- CH4/Mo(321): detailed balance with unit sticking on optB88-vdW//rev-vdW-DF2 (remark: the same calculation in rev-vdW-DF2 missed its lab check on binding energies) common logarithm of the desorption rate coefficient k_des in s⁻¹ at 200 °C 11.6, common logarithm of the desorption rate coefficient k_des in s⁻¹ at 300 °C 11.9, common logarithm of the desorption rate coefficient k_des in s⁻¹ at 400 °C 12.1